r2SCAN+rVV10 run on clean W(110) surface, tetrakis(dimethylamido)hafnium adsorbed on a full inhibitor layer of butanoic acid (bound by nPrCOOH → C4H7O* + O* + ½ H2; 4.0 per nm²), less one molecule per cell,, 1.48 nm² cell finished: minimum interatomic distance between H of the adsorbed molecule and W of the substrate surface = 2.91 Å, vertical distance of the precursor's Hf above the undisturbed layer's highest heavy atom = 0.5 Å, sum of the Bader net atomic charges over the adsorbed molecule = 0.05 e
r2SCAN+rVV10 run on amorphous WO3 slab with a surface OH density of 4.1 per nm², modeling the native oxide on tungsten, tricarbonyl(trimethylenemethane)ruthenium adsorbed on a full inhibitor layer of butylphosphonic acid (bound by BuPO3H2 + OH* → PC4H10O3* + H2O; 1.4 per nm²), less one molecule per cell,, 1.46 nm² cell (remark: one patch of a glass that a learned potential made) finished: minimum interatomic distance between H of the adsorbed molecule and W of the substrate surface = 3.02 Å, vertical distance of the precursor's Ru above the undisturbed layer's highest heavy atom = -0.3 Å, sum of the Bader net atomic charges over the adsorbed molecule = 0.01 e